orthorhombic Yb2Pt (Pnma) was studied in DFT (r2SCAN), where its optical absorption per unit volume of a small spherical particle in water between 400 and 700 nm equals 24 μm²/μm³ and its optical absorption per unit volume of a small spherical particle in water between 700 and 1350 nm equals 5.6 μm²/μm³.